Simulation summary

compound	symmetry	method	mixing energy relative to Sc$_2$InN$_3$ and Y$_2$InN$_3$ in the P4/mmm structure [meV/atom]
tetragonal YSc$_7$In$_4$N$_{12}$	I4mm, No. 107	PBEsol	13.88